Calculations on MgCu6Zn5 in Cmmm with r²SCAN yield a bare intraband plasma frequency ħω_p of 8.31 eV, a minimum Drude plasma frequency over polarization directions of 7.93 eV, an energy of the lowest-lying plasmon of 2.44 eV, an energy width of the transparent range above the plasmon of 0.00 eV, a LSPR quality factor −ε′/ε″ (λ = 633 nm) of 7.2 and a percentage of solar radiation absorbed by an opaque slab of 18 %.